Crystal & Space group & System & Theory & Result & measured \\
\hline
MoIn2SbO8 & Cmmm & - & TASK & net magnetic moment μ 0.08 μ_B/atom & - \\
C$_4$TiW$_2$Zr & P2/m & - & HSE06 & calculated bandgap 0.00 eV & - \\
Hg$_2$Mg$_2$Se$_5$Zn & R3m & - & PET-OMat-S (machine-learned potential) & elastic stiffness coefficient c$_{44}$ 14.70 GPa; VRH Poisson's ratio 0.335; aggregate compressional wave velocity V$_P$ 3.510 km/s; polycrystalline transverse sound velocity 1.747 km/s; θ$_D$^el 192.7 K & - \\
FeGaMnW & P4$_2$22 & at 5 GPa & r²SCAN & unit-cell parameter a 5.817 Å; lattice constant c 5.804 Å; crystal density 12.32 g/cm³; average distance from each atom to its closest neighbor 2.507 Å; shortest Mn–neighbor distance in the first coordination shell 2.491 Å; maximum distance from Mn to its first-shell neighbors 2.543 Å & - \\
STa$_6$Te$_3$ & Amm2 & - & r2SCAN+D3(BJ) & unit-cell parameter a 4.824 Å; length of lattice vector b 4.832 Å; lattice constant c 18.38 Å; crystal density 11.63 g/cm³; average distance from each atom to its closest neighbor 2.745 Å; shortest Ta–neighbor distance in the first coordination shell 2.559 Å & - \\
In$_3$Mg$_2$Si$_4$Sr$_2$Zn & Cm & - & HSE06 & E$_f$ -0.13 eV/atom & - \\
AlFe$_6$Ge$_2$ & P$\bar{6}$2m & - & r²SCAN & net magnetic moment μ 1.70 μ_B/atom & - \\
STi$_2$ & P6$_3$/mmc & - & r²SCAN & crystal density 4.405 g/cm³; average distance from each atom to its closest neighbor 2.467 Å; unit-cell parameter a 3.204 Å; lattice constant c 10.84 Å; average S-site bond length (6 nearest neighbors) 2.467 Å & STi2 (Pnnm): density = 4.8 g/cm³ \\
BiPd$_8$Sn$_2$ & C2/m & -0.8% uniaxial strain along [100] & r²SCAN & maximum distance from Sn to its first-shell neighbors 2.769 Å; mean strain normal to the load axis 0.303 % & - \\
Cu2CdSiSeS3 & P1 & - & SevenNet-l3i5 (machine-learned potential) & E$_f$ -0.47 eV/atom & - \\
GaBr2 & Cm & - & optB88-vdW & effective mass of electrons 0.80 m0 & - \\
PdSiSe & Pca21 & - & r²SCAN & incompressibility 115 GPa & - \\